Computed values

[the study of doping limits (r2SCAN, against HSE06's band edges)] Cs2NdTbTe4 (cesium neodymium terbium telluride) (Pmma): n-type doping limit below the conduction-band bottom = -0.95 eV, p-type doping limit above the valence-band top = -0.41 eV
[the study of doping limits (r2SCAN, against HSE06's band edges)] BiRuS (bismuth ruthenium sulfide) (Pc): n-type doping limit below the conduction-band bottom = 0.05 eV, p-type doping limit above the valence-band top = -0.15 eV